Computed values

r²SCAN run on Ac₂O₂Te (I4/mmm) finished: effective mass of electrons = 0.45 m_e